Simulation summary

ordered Mo0.75W0.25S2 (Imm2, #44)
functional: DFT (r2SCAN)
hole effective mass mh* harmonically averaged over directions: 0.665 m₀

TaNiAl2 intermetallic (I4/mmm, #139)
functional: EAM (force field)
remark: doubtful: it relaxed to a cell whose proportions differ from the given one's by over 8%
V/N: 16.0 Å³ per atom

AlSbP2Cl2 (P2/m, #10)
functional: DFT (PBE)
formation energy per atom: -0.30 eV atom⁻¹

LiC (Immm), +1% biaxial strain in the (010) plane
functional: PBEsol+D3(BJ)
calculated minimum vertical band gap: 3.036 eV

Ru3Rh intermetallic (P-6m2, #187)
functional: DFT (r2SCAN)
V/N: 13.6 Å³ per atom

TiNiAl2 intermetallic (I4/mmm, #139), [001] axis strained by +4.5%, remaining dimensions unchanged
functional: DFT (PBE)
total magnetic moment per atom: 0.31 Bohr magnetons per atom

ordered W0.5Mo0.5S1.25Se0.75, 2D sheet
functional: DFT (PBE)
formation energy per atom: -0.77 eV atom⁻¹

hafnium niobium molybdenum carbide (HfNbMo2C2) (P3m1, #156)
functional: WC
formation energy per atom: -0.44 eV atom⁻¹

ordered Si0.5Ge2.5N4 (Pm, #6), +0.75% (001) biaxial strain
functional: DFT (r2SCAN)
lattice parameter a: 8.025 Å
b-axis length: 3.075 Å
cell length c: 7.960 Å
D_calc: 4.924 g/cm³
nearest-neighbor distance averaged over all atoms: 1.810 Å
shortest N nearest-neighbour distance: 1.735 Å

lithium titanium tungsten oxide (Li2TiWO6) (R3, #146)
functional: PET-OMAD-S (machine-learned potential)
c44: 58.50 GPa
VRH Poisson's ratio: 0.254
longitudinal sound speed in the polycrystalline material: 6.044 km/s
S-wave velocity of the polycrystalline material: 3.470 km/s
θD^el: 533.5 K

strontium magnesium hafnium oxide (Sr4MgHf3O10) (I-4m2, #119)
functional: DFT (PBEsol)
formation energy per atom: -3.05 eV atom⁻¹

Cs2HBr (P4/mmm, #123)
functional: PET-MAD-S 1.6 (machine-learned potential)
c11: 32.64 GPa
c12: 2.93 GPa
c13: 2.53 GPa
c33: 35.50 GPa
c44: -2.69 GPa